Task: estimate the DFT-PBE result for BaCaZrSnO₆ (space group F-43m, #216).
Answer: mean atomic volume 14.2 Å³ per atom

Task: estimate the optB88-vdW result for In5GaNAs5 (space group P3m1).
Answer: electronic density of states near the Fermi level (within about 0.4 eV) 0.133 states/eV per atom